Computed values

Ta2WB2, film, in (100) orientation,, about 12 Å thick (on the ordered crystal's own axes), with Nb for the outermost Ta by PBEsol+DMFT → maximum long-time d-shell magnetic moment in the paramagnetic phase 0.078 μ_B, maximum equal-time d-shell moment 1.699 μ_B, mass enhancement m*/m 1.025
Y5Si3 (space group I4/mcm, No. 140), neutral silicon vacancy (V_Si) (10-fold site), 32-atom cell by r²SCAN → average outward movement of the atoms coordinating the defect site 0.074 Å, greatest distance moved by any host atom 0.254 Å